[LDA on r²SCAN+rVV10 geometries] unsupported (-111) nanosheet comprising 6 cationic layers of m-Hf0.5Zr0.5O2 (P21/c), Hf and Zr in alternate planes, bare, 1 Mg on Hf sites and 1 O vacancy per 44 Å² cell, dopants in the second cation layer (remark: not checked against measurements; includes a move of the O vacancy to the surface): Mg solution energy with rocksalt MgO as source and monoclinic HfO2 as sink = 1.284 eV per Mg, doping-induced change in the vacuum level difference (dopant-side surface minus opposite surface) = -0.66 eV